Calculated properties

Formula, Case, Functional, Quadrupole coupling eQVzz/h of ⁷⁵As [MHz], Field-gradient asymmetry η, Net spin on the atom (in its Voronoi cell) [electrons], Net s spin on the atom (in its PAW sphere) [electrons], Net p spin on the atom (in its PAW sphere) [electrons], Net d spin on the atom (in its PAW sphere) [electrons]
zinc-blende GaAs, "pair made of As-site N and a Ga-on-As antisite defect, charge -1, spin 1/2, about C1 symmetry, nucleus: As with 4 Ga at 2.44 to 2.59 Å, 3.81 Å from the atom with the most spin", HSE06, -13.2, 0.81, 0.042, 0.003, 0.022, 0.001